When SnSi7C8 in R3m is calculated with DFT (PBEsol), the enthalpy of formation is -0.07 eV/atom.
We ran PET-OMat-S (machine-learned potential) on TiAs in P63/mmc and found that its enthalpy of formation is -0.91 eV/atom.
When GeSiN2O in P21 is calculated with DFT (PBE), the enthalpy of formation is -1.05 eV/atom.
When Rh2GeSi in Pmn21 is calculated with PET-OMat-S (machine-learned potential), the enthalpy of formation is -0.66 eV/atom.
We ran DFT-LDA on ZrHf4C5 in R-3m (remark: doubtful: it includes the strain energy of another functional's geometry) and found that its enthalpy of formation is -1.02 eV/atom.
When Cs5Sr2Sb3 in I4/mmm is calculated with DFT (PBEsol), the enthalpy of formation is -0.60 eV/atom.
Measurements on Ga2Se3 (phase not stated) find a formation enthalpy of -406 kJ/mol, or -0.8416 eV/atom. When beta-Ga2Se3 in Cc is calculated with PBE+D4 (remark: doubtful: it includes the strain energy of another functional's geometry), the enthalpy of formation is -0.57 eV/atom.
When CuAgBr2 in R3m is calculated with PET-OMat-S (machine-learned potential), the enthalpy of formation is -0.39 eV/atom.
When Co2CuAl in C2/c is calculated with DFT (PBEsol), the enthalpy of formation is -0.10 eV/atom.
When Sn2ZrHfS8 in Pm is calculated with MS2 (remark: doubtful: it includes the strain energy of another functional's geometry), the enthalpy of formation is -1.08 eV/atom.
When SnGeS2 in Pmc21 is calculated with PET-OMAD-S (machine-learned potential) (remark: doubtful: it includes the strain energy of another functional's geometry), the enthalpy of formation is -0.40 eV/atom.
We ran rev-vdW-DF2 on a 2D sheet of SnGeSb4Te8 in P2/m (1 layer thick) and found that its enthalpy of formation is -0.10 eV/atom.